crystal & space group & case & method & remark & result \\
\hline
AgTeTl & Pnma & fluorine-for-tellurium substitution (FTe) & HSE06 & - & transition level (+1/-1) above Ev 0.68 eV; transition level (+1/-1) below Ec 0.41 eV \\
monoclinic Ga2O3 & - & vacancy-zirconium pair (VO–ZrGa) & HSE06 & Zr_Ga–v_O(+3) is lower with its parts further apart & transition level (+3/+1) above Ev 2.49 eV; transition level (+3/+1) below Ec 1.71 eV \\
rhombohedral AlLaO3 & - & hydrogen-vacancy pair (H_i–V_O) & HSE06 & the atom fills the vacancy & transition level (+3/+1) above Ev 1.81 eV; transition level (+3/+1) below Ec 3.66 eV \\
wurtzite-derived N2SiZn & - & nitrogen self-interstitial (N_i) & r²SCAN with HSE06 band edges & - & transition level (-1/-3) above Ev 4.82 eV; transition level (-1/-3) below Ec 0.04 eV \\